Simulation summary

At the DFT (r2SCAN) level, NiAu7 (space group Fm-3m) shows an E_form of 0.07 eV per atom.
At the PET-OMAD-S (machine-learned potential) level, SbTeS (space group C2/m, #12) (remark: doubtful: it relaxed to a cell whose proportions differ from the given one's by over 8%) shows an E_form of -0.17 eV per atom.
At the PET-OMAD-S (machine-learned potential) level, Pb3Sn2SeTe4 (space group I4mm) shows an E_form of -0.36 eV per atom.
According to DFT (r2SCAN), CsNaK2I4 (space group P2/m, #10) has an E_form of -1.75 eV per atom.
According to PET-OMAD-S (machine-learned potential), ordered Hf0.5Zr0.5Pd (space group Pmmm, #47) (remark: doubtful) has an E_form of -0.63 eV per atom.
At the PBEsol+D3(BJ) level, La2CuSi (space group Amm2, #38) shows an E_form of -0.46 eV per atom.
At the hybrid DFT (HSE06) level, Sr2Zn3CdO6 (space group C2) shows an E_form of -1.79 eV per atom.
At the LDA+SOC level, HfMoSi2C4 (space group P3m1, #156) (remark: doubtful: it includes the strain energy of another functional's geometry) shows an E_form of 0.10 eV per atom.